Li2CaSiO4 (I-42m)
functional: r²SCAN+rVV10
net magnetic moment μ: 0.00 μB/atom

Y₄Bi₃As (P4/nmm)
functional: r²SCAN
net magnetic moment μ: 0.00 μB/atom

ScAlO₃ (R3c)
functional: LDA
net magnetic moment μ: 0.00 μB/atom

Zr₄AlC₂ (P6₃/mmc)
functional: r²SCAN
net magnetic moment μ: 0.00 μB/atom

MoO₃ (Pc)
functional: r²SCAN+U
net magnetic moment μ: 0.00 μB/atom

Mn₆Ti₈O₂₅ (Pm3̄m)
functional: r²SCAN+rVV10
net magnetic moment μ: 0.00 μB/atom

Er6MnAl5O18 (P21)
functional: r²SCAN0
remark: 4f moments left out; the magnetic order is undecided
net magnetic moment μ: 0.13 μB/atom

Ce₄Bi₂O (I4/mmm)
functional: r²SCAN+rVV10
remark: the magnetic order is undecided
net magnetic moment μ: 1.05 μB/atom

Zn₂TeS (I4̄2d)
functional: r²SCAN+rVV10
net magnetic moment μ: 0.00 μB/atom

Sm₂SnSb (R3̄m)
functional: r²SCAN
remark: 4f moments left out
net magnetic moment μ: 0.00 μB/atom

Ti₄GeSi₇ (P1̄)
functional: r²SCAN
net magnetic moment μ: 0.00 μB/atom

In₇SiCAs₇S₃₂ (P1)
functional: r²SCAN+rVV10
net magnetic moment μ: 0.00 μB/atom

CuTi₃N₂ (P6₃/mmc)
functional: r²SCAN
net magnetic moment μ: 0.00 μB/atom

RhPt₂Hg₂Ga₂ (I4/mmm)
functional: PBEsol
net magnetic moment μ: 0.00 μB/atom

RbLiO₂ (P2₁/m)
functional: r²SCAN
net magnetic moment μ: 0.00 μB/atom

Sc₂Si₂O₇ (P4₃2₁2)
functional: r²SCAN
net magnetic moment μ: 0.00 μB/atom

BaLaScRuSiO₃ (P4/nmm)
functional: r²SCAN
net magnetic moment μ: 0.00 μB/atom

La₄IrCu₂Si₃HCl (R3m)
functional: r²SCAN
net magnetic moment μ: 0.04 μB/atom

KNa₅Ba₃O₆ (P2₁/m)
functional: PBE0
net magnetic moment μ: 0.00 μB/atom

Rb₂Co₃Ga₁₃ (Cmcm)
functional: r²SCAN+rVV10
net magnetic moment μ: 0.00 μB/atom

LuBi₃O₆ (Cm)
functional: r²SCAN+U
net magnetic moment μ: 0.00 μB/atom

AgAl3P2S2 (Pmc21)
functional: r²SCAN
net magnetic moment μ: 0.00 μB/atom

Rh₂AlB₂ (Cmmm)
functional: r²SCAN
net magnetic moment μ: 0.00 μB/atom

V₃O₆(AsO₄) (P4̄m2)
functional: r²SCAN+rVV10
net magnetic moment μ: 0.00 μB/atom

Ba6CaNi2W3O18 (P-3m1)
functional: r²SCAN
net magnetic moment μ: 0.00 μB/atom

Na2Th2Ir5Si5 (P4/mmm)
functional: r²SCAN+rVV10
net magnetic moment μ: 0.00 μB/atom

Ba₆Sr₃In₂As₆Te₃ (Aem2)
functional: r²SCAN+rVV10
net magnetic moment μ: 0.00 μB/atom

Cu₂HgSnSe₃S (Cm)
functional: r²SCANh
net magnetic moment μ: 0.00 μB/atom

Rb₃Ga₅As₁₄ (P23)
functional: r²SCAN+rVV10
net magnetic moment μ: 0.00 μB/atom

Bi₂CdO₄ (C2/m)
functional: r²SCAN+rVV10
net magnetic moment μ: 0.00 μB/atom

Ca6SiO8 (Fm-3m)
functional: r²SCAN
net magnetic moment μ: 0.00 μB/atom

CaMg₅O₆ (C2/m)
functional: HSE06
net magnetic moment μ: 0.00 μB/atom